Calculated properties

Task: estimate the r2SCAN+D3(BJ)-ATM result for a neutral oxygen-site vacancy (4-fold site) in Sc2Sr2O5 (C2/m, no. 12) (relative to the pure elements, supercell of 36 atoms).
Answer: formation energy E_f 6.8 eV

Q: What does r2SCAN give for the (001) surface of Ag2SeO4 (Fddd) (9.4 Å film)?
A: The ionisation energy is 6.6 eV.

Task: estimate the r2SCAN result for a neutral Se vacancy (site 1 of 2) in Y2Se3 (C2/m) (30-atom cell, Y-rich).
Answer: formation energy E_f 0.9 eV

Q: What does OFR2 give for a silver-for-gallium substitution in wurtzite gallium arsenide (1 in every 18 substituted) (remark: doubtful: it includes the strain energy of another functional's geometry)?
A: The ΔE_sub is 2.0 eV.